Calculated properties

## adsorbate-free Si(001)-(2×1), reaction Si2Cl6(g) → Si2Cl5* + Cl* (dissociative adsorption; the two halves go to the two atoms of one dimer) at whichever two nearby dimer atoms give the lowest path (bare Si and bare Si), 2.36 nm² cell
r2SCAN+rVV10 results
zero-point vibrational contribution to the activation energy out of the adsorbed precursor state: 0.00 eV
zero-point vibrational contribution to the energy of the activated complex, relative to the separated reactants: 0.01 eV
zero-point correction to E_ads before reaction: 0.00 eV
zero-point vibrational contribution to the energy of reaction, with the separated reactants as the zero of energy and the product as the final state: 0.04 eV

## α-cristobalite SiO2(101) with 4.9 single Si-OH groups per nm², reaction O-H* + Si2H6 → O-SiH3* + SiH4 (first ligand exchange), 1.63 nm² cell
r2SCAN+rVV10 results
zero-point vibrational contribution to the activation energy out of the adsorbed precursor state: -0.08 eV
zero-point vibrational contribution to the energy of the activated complex, relative to the separated reactants: -0.05 eV
zero-point correction to E_ads before reaction: 0.03 eV
ΔE_ZPE of the overall reaction, from separated reactants to separated products: -0.04 eV

## clean 2×1-reconstructed Si(001) surface with one Ge impurity just beneath the reaction site, reaction SiH2Cl2(g) → SiHCl2* + H* (dissociative adsorption) at the two atoms of one dimer (bare Si and bare Si), 2.36 nm² cell
r2SCAN+rVV10 results
zero-point vibrational contribution to the activation energy out of the adsorbed precursor state: -0.02 eV
zero-point vibrational contribution to the energy of the activated complex, relative to the separated reactants: -0.01 eV
zero-point correction to E_ads before reaction: 0.01 eV
zero-point vibrational contribution to the energy of reaction, with the separated reactants as the zero of energy and the product as the final state: 0.02 eV